AlCl3 adspecies on the Al termination of NiAl(100)
functional: optB88-vdW//rev-vdW-DF2
remark: the same calculation in rev-vdW-DF2 missed its lab check
adsorption energy ΔE_ads (exothermic negative): -2.80 eV
formation energy E_f with respect to solid aluminum and gaseous HCl and H2: -6.09 eV

SiHCl3 adsorbed at 1.3 iPr-amd nm⁻² precoverage on the Si-terminated CoSi2(111) surface, 1.49 nm² cell, iPr-amd: N,N'-diisopropylacetamidinate
functional: r2SCAN+rVV10//rev-vdW-DF2
remark: the same calculation in rev-vdW-DF2 missed its lab check on clean surfaces
adsorption energy ΔE_ads (exothermic negative): -0.42 eV

MoO2Cl2 on clean IrO2(110), not dissociated, surface concentration 0.83E14 cm-2
functional: r2SCAN+rVV10
remark: this method missed its lab check; the thin slab distorts; at best metastable, as a reacted form is lower in r2SCAN+rVV10
adsorbate binding energy E_b (more negative = stronger binding): -2.92 eV

N2 on Rh(111) with 1.3 hfac nm⁻² preadsorbed, 1.57 nm² cell, hfac: hexafluoroacetylacetonate
functional: r2SCAN+rVV10//rev-vdW-DF2
remark: the same calculation in rev-vdW-DF2 missed its lab check on clean surfaces; the slab's lower magnetic state isn't used
adsorption energy ΔE_ads (exothermic negative): -0.83 eV